DFT results

compound, case, theory, remark, length of the breaking Cl-H bond in the transition state [Å], "abs(ν_imag) at the TS, rigid slab [cm⁻¹]", total net Bader charge of the adsorbed species in the TS geometry [e], zero-point energy contribution to the forward activation barrier [eV]
reaction HCl* → Cl* + H* on Al/Co-terminated CoAl(110) precovered with 7.7 Cl per nm², 0.91 nm² cell, rev-vdW-DF2, the saddle is mainly another motion than the bond's breaking, 1.34, 122, -0.05, -0.04
HCl* decomposition into Cl* and H* on the Si-terminated (110) surface of Mo₃Si precovered with 8.9 C atoms per nm², 1.35 nm² cell, rev-vdW-DF2, the surface itself rearranges; may include a further rebuilding of the surface, 1.56, 758, -0.33, -0.12